Computed values

Formula	Symmetry	System	Method	Remark	Magnetic moment [μB per atom]
MnFe$_{2}$SiGe	Pmma, #51	-	HSE06	-	1.7
NiAu	Pm-3m, #221	fixed PdAu cell	WC	doubtful	0.2